First-principles data

hexagonal Cu2Mg (P63/mmc, #194); HSE; density of states within about 0.4 eV of the Fermi level 0.291 states/eV per atom